DFT results

Calculations on a Ti atom (bonded to 4 I, and to 3 O of the surface) of intact adsorbed TiI4 on bare alpha-Al₂O₃ (0001) (coverage 0.73 per nm²) with r2SCAN on r2SCAN+rVV10 geometries (remark: partly dissociated, with a bond stretched by over 18%; at best metastable, as a reacted form is lower; less sure, as electrons probably drifted into a level that the hole pulls down) yield a final-state Bader charge of Ti, including the core-hole charge of 1.62 e and an increase in the adsorbate's Bader electron population with the core hole (an overestimate of the charge transfer) of 0.47.

Calculations on Ti at an Nb site in a-Ni₆₀Nb₄₀ (mean over sites) with DFT (r2SCAN) (remark: a learned potential made the glass) yield a net atomic charge of Ti from Bader analysis of 1.28 e, a Bader region volume of the Ti atom of 10.8 Å^3, a magnetic moment per Ti atom of 0.1 μ_B and a first-neighbour distance of the Ti atom of 2.54 Å.

With DFT (r2SCAN), we obtain for Cd_Ti in antiferrodistortive SrTiO₃ (charge -2, atom: Ti with 6 O at 1.80 to 2.01 Å, 3.9 Å from the defect) a ground-state partial charge on titanium from Bader analysis of 2.27 e and a change in Ti Bader charge relative to the perfect crystal of -0.02 e.

With DFT (r2SCAN), we obtain for the Ti_Si-Ga_Si complex in 4H-SiC (4H polytype, charge -1, on the Si site with 4 C at 1.89 to 1.90 Å and the Si site with 4 C at 1.88 to 1.89 Å, atom: Ti with 4 C at 1.97 to 2.02 Å, part of the defect) a ground-state partial charge on titanium from Bader analysis of 1.78 e.

With r2SCAN on r2SCAN+rVV10 geometries, we obtain for a surface Ti atom (bonded to 5 N, and to S of the adsorbate; level with the adsorbate-free surface's top heavy atom) beside intact adsorbed COS on clean (100) surface of TiN (coverage 0.86 per nm²) an initial-state Bader charge of Ti (no core hole) of 1.85 e and a final-state Bader charge of Ti, including the core-hole charge of 1.47 e.